[HSE06] tetragonal Ag5Al3 (P4/mmm): calculated E_g = 0.0 eV
[PBEsol+DMFT] L12 NbRh3: maximum dynamically screened moment of a d shell in the paramagnetic state = 0.048 μB, max. instantaneous d moment = 1.703 μB, quasiparticle mass renormalisation = 1.149
[rVV10] CdI2-type tin diselenide, ε_[1-100] = +2.25%, uniaxial: minimum optical phonon frequency ω_min at the Γ point (imaginary modes negative) = 117.5 cm-1
[RPA@r2SCAN] monoclinic KTlS (P2_1/m): ΔH_f = -0.9 eV/atom
[HSE06] orthorhombic Sc4As3S (Cmmm), +1% biaxial strain parallel to (001): average volume per atom = 20 Å3/atom
[LDA] monoclinic Hg3STeSe (Cc): ΔH_f = -0.2 eV/atom
[PET-MAD-S 1.6 (machine-learned potential)] hexagonal ScRh3B2 (P6/mmm): elastic stiffness constant C44 = 112.8 GPa, ν_VRH = 0.305, polycrystalline P-wave velocity = 6.494 km s⁻¹, polycrystalline transverse sound velocity = 3.437 km s⁻¹, θ_D from the mean sound velocity = 492.4 K
[PBEsol] rhombohedral BaCu2Al (R-3m), ε_[0001] = +2.25%, uniaxial: average volume per atom = 23 Å3/atom
[PBEsol] monoclinic RbAg2AuS2 (C2/m), +1.6% biaxial strain parallel to (010) (remark: without LO-TO splitting): ω_max(Γ) = 353 cm-1
[SOGGA] CaSF (C2/m): calculated lowest direct bandgap = 1.912 eV
[r2SCAN] triclinic InGa2AlSb3As (P1): electron effective mass m* = 0.05 m_e
[PET-OMat-S (machine-learned potential)] Pt5Ga (P2/m): average volume per atom = 15 Å3/atom
[LDA] trigonal Rb2Sn2PSb (P3m1) (remark: without LO-TO splitting): ω_max(Γ) = 276 cm-1
[r2SCAN] MgCdSSe (P3m1), -1.5% biaxial strain in the (0001) plane (remark: without LO-TO splitting): ω_max(Γ) = 321 cm-1
[PBEsol] TaAgCu2 (P4/mmm): bulk elastic modulus = 162 GPa
[PBEsol] tetragonal K2Mg2PBi (P4mm) (remark: without LO-TO splitting): ω_max(Γ) = 292 cm-1